Calculated properties

Crystal & Space group & Case & Method & Result \\
\hline
ordered WSe$_{1.5}$S$_{0.5}$ & Cm & - & DFT-LDA & hole effective mass (harmonic mean over directions) 0.796 m_e \\
CVW & Pmn2$_1$ & +0.8% [100] uniaxial strain & r2SCAN meta-GGA & density of states within about 0.2 eV of the Fermi energy 0.509 states/eV per atom \\